Calculated properties

formula; symmetry; system; method; magnetic moment of the chromium atom on the lattice site closest to the fault [Bohr magnetons]; magnetic moment of the chromium atom at a site remote from the fault plane [Bohr magnetons]
metallic silver; Fm3̄m; Cr replacing Ag at the peak of the γ-surface path for a 1/6[112̄] displacement on (111); r²SCAN; 4.06; 4.04